Calculations on InNi$_2$Ba (space group Pmma) with r²SCAN yield a formation energy from the elements of -0.2 eV atom⁻¹.

Calculations on LiMgPdSn (space group F-43m) with r²SCAN yield a formation energy from the elements of -0.6 eV atom⁻¹.

Calculations on BiNaSiS$_4$ (space group P2$_1$/c) with r²SCAN yield a formation energy from the elements of -0.8 eV atom⁻¹.

With r²SCAN+rVV10, we obtain for In$_2$ZnTeS$_3$ (space group P1) a formation energy from the elements of -0.7 eV atom⁻¹.